Simulation summary

CuMnAs (Pmm2), (001) biaxial strain, ε = +1% by r2SCAN => net magnetization 1.15 Bohr magnetons per atom
TiNbO4 (I-4m2) by HSE06 => net magnetization 0.15 Bohr magnetons per atom
Ag4CrF7 (F-43m) by r2SCAN => net magnetization 0.25 Bohr magnetons per atom
MnFe2 (Cmmm), under biaxial strain of +1.5% in the (001) plane, other dimensions fixed by PBE => net magnetization 1.78 Bohr magnetons per atom